[r2SCAN] B2Cu2O5 (P-1, no. 2): theoretical density = 4.14 g cm⁻³, formation energy ΔEcp relative to the most competing phases = 93 meV/atom, cohesive energy (E_coh) = 5.52 eV/atom
[r2SCAN+rVV10] As2CuMn2Rb (I4/mmm, no. 139): theoretical density = 4.89 g cm⁻³, formation energy ΔEcp relative to the most competing phases = 79 meV/atom, cohesive energy (E_coh) = 3.41 eV/atom
[r2SCANh] Sr2TiMoO6 (I4/m): theoretical density = 5.64 g cm⁻³
[PBE] Heusler Pd2SnY: theoretical density = 8.88 g cm⁻³, cohesive energy (E_coh) = 4.56 eV/atom, DOS at the Fermi level = 0.50 per eV per atom